First-principles data

TiPd2CuAu intermetallic (P2_1/m) by DFT-r2SCAN → resistivity times mean free path along worst axis 20.0 ×10⁻¹⁶ Ω m²
C3H10Cd2N2Se2 (Cmc2_1) by r2SCAN+rVV10 → electrons per atom (filled shells, C 2p) 2.9, band centre from the valence band top (filled shells, C 2p) -5.74 eV, electrons per atom (filled shells, Se 4p) 5.2, band centre from the valence band top (filled shells, Se 4p) -1.18 eV